DFT results

| Compound | Symmetry | Case | Theory | Result | experimental value |
|---|---|---|---|---|---|
| rhombohedral YSc2Al2N5 | R3m, No. 160 | -3% biaxial strain in (0001), no Poisson relaxation | PBEsol | strain energy Es 34.40 meV per atom; average in-plane stress (tensile positive) -18.08 GPa | - |
| LaAuO3 | Pm-3m | - | SevenNet-l3i5 (machine-learned potential) | min. optical phonon freq. at Γ (imag. as negative) -193.5 cm⁻¹ | - |
| cubic Zr4Fe7Ge6 | Im-3m, No. 229 | - | PET-OMat-S (machine-learned potential) | atomic volume 14.7 Å³ per atom | - |
| TaTi3Co12 | Immm | at 1.5 GPa | MACE-MPA-0 (machine-learned potential) | atomic volume 11.9 Å³ per atom | - |
| monoclinic AgSbS2 | C2/c, No. 15 | starting from the C2/c structure | r2SCAN | ΔEf -0.27 eV per atom | AgSbS2 (phase not stated): formation enthalpy -103 kJ/mol (298 K, EMF) |
| monoclinic ordered SbGaSe1.5Te1.5 | P2/m, No. 10 | - | r²SCAN+D3(BJ) | density of states within about 0.2 eV of the Fermi energy 0.331 states/eV per atom | - |
| hexagonal Zr2Fe3Co | P63/mmc, No. 194 | - | MACE-MPA-0 (machine-learned potential) | Hill shear modulus 49.61 GPa; isotropic Young's modulus in the Voigt–Reuss–Hill (VRH) scheme 133.8 GPa; elastic constant C11 225.7 GPa; elastic constant C12 117.9 GPa; elastic constant C13 103.4 GPa; elastic constant C33 224.2 GPa | - |
| orthorhombic Ge2C3 | Imma, No. 74 | - | r²SCAN+D3(BJ) | density of states within about 0.2 eV of the Fermi energy 0.250 states/eV per atom | - |